DFT results

When the (001) surface plane of Hf₂Bi (#12) is calculated with r²SCAN (remark: on (001), next to Hf), the barrier to splitting adsorbed NH3 in r2SCAN is 0.99 eV, the energy of NH3's fragments side by side in r2SCAN is -1.54 eV and the transition-state energy for splitting NH3 in r2SCAN is -0.122 eV.
We ran r2SCAN+rVV10 on Y₃GaC (#221) and found that its formation energy is -0.61 eV per atom.
When the (211) surface plane of ScNiB₄ (#55) (without spin polarization) is calculated with r²SCAN, the work function is 4.44 eV.
We ran RPBE on the (112) surface of CeRhZn2 (Cmcm) and found that its adsorption energy of N by RPBE is -0.12 eV.
When the (010) surface plane of TiSnO₄ (#31) is calculated with r²SCAN, the ionization potential is 7.90 eV.
We ran r2SCAN+rVV10 on the (101) surface of Pb9TiO11 (P4) and found that its surface energy is 0.49 J/m².
When the (11-1) surface plane of Cs₃P₂ (#15) is calculated with r2SCAN+rVV10, the work function is 1.33 eV.
We ran r²SCAN on the (01-18) surface of Ti3WC4 (R-3m) and found that its adsorption energy of whole H2O in r2SCAN is -0.66 eV.
When CrSiF₆ (#2) is calculated with r2SCAN+U, the volume is 11.7 Å³ per atom.
When Gd₇Ni₈SbO₁₆ (#2) is calculated with r²SCAN (remark: the magnetic order is undecided), the net magnetic moment is 1.28 μB per atom.
We ran r²SCAN on Hf₂SiC (#194) (without spin polarization) and found that its calculated band gap is 0.00 eV.
We ran r²SCAN on the (110) surface of NaAl(AsO4)F (C2/c) and found that its surface energy is 0.99 J/m².
We ran r²SCAN on the (001) surface plane of Ta₇Mo₅ (#123) and found that its surface energy is 2.95 J/m².
When fluorite-type PtGa₂ (#225) is calculated with r2SCAN+rVV10, the formation energy is -0.61 eV per atom.
We ran r2SCAN+rVV10 on rock-salt lanthanum antimonide (#225) and found that its calculated band gap is 0.00 eV. As measured, LaSb (Fm-3m) has a band gap of 0 eV (NaCl type, a metal, no gap).
We ran r²SCAN on Hf₂Zr₂Co₂In₅ (#10) and found that its shear modulus is 62 GPa and its Young's modulus is 155 GPa.